DFT results

Calculations on a (0 1 0)-oriented surface of Mg<sub>3</sub>SeTe<sub>2</sub> (Cc) (20.0 Å thick) with LAK yield an ionization energy of 6.07 eV.
With PBEsol+D3(BJ), we obtain for a (11-20)-oriented surface of AsIn<sub>4</sub>N<sub>3</sub> (P3m1) (5.5 Å thick) an ionization energy of 4.98 eV.